amorphous Y2O3, reaction Y-O + HCl → Y-Cl + H-O of one molecule with one Y-O bond, at one 2.23 Å bond picked as typical, with the attacked Y bonded to 6 O, and the leaving O to 4 Y at angles of 104°, 110° and 115° to the bond, before the molecule comes / r2SCAN+rVV10 (remark: a learned potential made the glass) / attacked-Y Bader charge 2.18 e / Bader charge on the leaving O atom -1.43 e